1. Ni$_4$Ge$_3$Si$_3$ [P-6m2]: SevenNet-l3i5 (machine-learned potential) G$_{VRH}$ 23.03 GPa, Young's modulus (Voigt–Reuss–Hill average) 65.67 GPa, elastic constant C$_{11}$ 157.9 GPa, elastic constant C$_{12}$ 142.6 GPa, elastic constant C$_{13}$ 126.0 GPa, elastic constant C$_{33}$ 243.3 GPa
2. VTi$_2$CN$_2$ [P-3m1], uniaxial strain ε = -1.6% along [0001]: PBE (remark: doubtful) lattice parameter a 3.006 Å, unit-cell parameter c 7.207 Å, ρ 5.497 g/cm³, mean NN distance 2.103 Å, distance from titanium to the closest atom in its first coordination shell 2.123 Å, maximum distance from Ti to its first-shell neighbors 2.129 Å
3. O1-NiO2 [P-3m1], +1.5% biaxial strain in the (0001) plane: r²SCAN+rVV10 V/N 9.8 Å³ per atom
4. Zn$_7$S$_5$Se$_2$ [I-4m2], [001]–[100] shear strain: +3.38%: PBEsol electron band mass 0.14 m_e
5. AlBNP [P-6m2], +1.5% shear strain between [1-100] and [11-20]: PBE+D3(BJ) mean NN distance 1.821 Å, distance from aluminum to the closest atom in its first coordination shell 1.822 Å, maximum distance from Al to its first-shell neighbors 1.827 Å
6. InTe [Fm-3m], at 0.5 GPa: PBEsol (remark: without LO-TO splitting) top zone-centre optical mode 93 cm^-1
7. HfTiO4 [I-4m2]: r2SCAN calculated electronic band gap 2.69 eV; vs experiment: HfTiO4 (orthorhombic, Pbcn): optical gap = 3.42 eV (film, as deposited, indirect allowed transition, XPS Hf:Ti 0.48:0.52, optical absorption)
8. α-Sn [Fd-3m]: PBEsol ν$_H$ 0.276, Vickers hardness (empirical model) 3.379 GPa, longitudinal wave velocity of the polycrystalline aggregate 3.569 km/s, transverse acoustic velocity v$_T$ in polycrystalline form 1.984 km/s, Debye temperature (elastic) 201.8 K; vs experiment: Debye temperature = 210 K (gray); Sn (I41/amd): Vickers hardness = 5 kgf/mm², transverse speed of sound = 1.7 km/s (approximate); Sn (beta (white tin), I41/amd): Poisson's ratio = 0.33; Sn (phase not stated): longitudinal speed of sound = 3.32 km/s (bulk (plate) velocity)
9. MoSnO$_4$F$_2$ [Pmmm]: PBEsol density of states N(E) averaged over approximately E$_F$ ± 0.2 eV 0.229 states/eV per atom
10. hexagonal NiSb, under biaxial strain of +2% in the (0001) plane, other dimensions fixed: r2SCAN mean NN distance 2.604 Å, distance from nickel to the closest atom in its first coordination shell 2.565 Å, maximum distance from Ni to its first-shell neighbors 2.644 Å
11. RuHfN$_2$ [P3m1]: r²SCAN+rVV10 calculated electronic band gap 0.00 eV
12. Hf$_2$Li$_6$O$_7$ [C2/c], (001) plane strained biaxially by +1.5%: PET-OMat-S (machine-learned potential) strain energy per atom 3.754 meV atom⁻¹, avg. in-plane stress (+ = tension) 3.785 GPa
13. Ga$_3$InSb$_4$ [P-43m], (111) plane strained biaxially by -0.75%: PBE V/N 31.1 Å³ per atom
14. FeNaO$_2$ [C2/m], uniaxial strain ε = +1% along [001]: PBEsol maximum site-projected spin moment 3.644 Bohr magnetons, strain energy per atom 0.413 meV atom⁻¹, applied uniaxial stress (σ > 0 for tension) 1.536 GPa; vs experiment: unstrained FeNaO2 (β, Pna21): ordered moment = 4.2 μB (for Fe, 290 K)
15. Al$_2$YScO$_6$ [Imm2]: PBE ρ 4.673 g/cm³, mean NN distance 1.952 Å, lattice parameter a 5.225 Å, lattice parameter b 7.476 Å, unit-cell parameter c 5.164 Å, average distance from the Sc site to its 12 nearest neighbors 2.628 Å
16. MoTaSe$_4$ [Pmmn], (010) plane strained biaxially by -1.5%: PBE+D3(BJ) strain energy per atom 6.013 meV atom⁻¹, avg. in-plane stress (+ = tension) -3.176 GPa
17. Sn$_2$HfBa$_3$O$_9$ [P4/mmm], (001) plane strained biaxially by -1%: PET-OMat-S (machine-learned potential) V/N 14.5 Å³ per atom
18. Ti$_2$WNbO$_8$ [Immm]: PBE density of states N(E) averaged over approximately E$_F$ ± 0.4 eV 0.494 states/eV per atom
19. TiZrPb$_2$O$_6$ [R3m]: PBE V/N 13.9 Å³ per atom
20. CaAgAs [P63/mmc], +3% uniaxial strain along [11-20], other dimensions held: r2SCAN mean NN distance 2.803 Å, distance from arsenic to the closest atom in its first coordination shell 2.604 Å, maximum distance from As to its first-shell neighbors 2.619 Å
21. CsCl-type RuHf: PBE elastic constant C$_{44}$ 79.65 GPa, ν$_H$ 0.287, longitudinal wave velocity of the polycrystalline aggregate 4.912 km/s, transverse acoustic velocity v$_T$ in polycrystalline form 2.685 km/s, Debye temperature (elastic) 346.1 K
22. Mg$_3$S$_2$Se [P3m1], under 4 GPa: vdW-DF2 V/N 23.7 Å³ per atom
23. FeB-type TiSi [Pnma], -3% uniaxial strain along [100]: LDA V/N 14.0 Å³ per atom
24. ZrSiO$_4$ [Cmmm]: PET-MAD-S 1.6 (machine-learned potential) bulk modulus B$_0$ 251 GPa; vs experiment: ZrSiO4 (zircon, I41/amd): bulk modulus = 227 GPa (single crystal, 298 K, assumed K' of 6.5; data considered anomalous, high-pressure X-ray diffraction)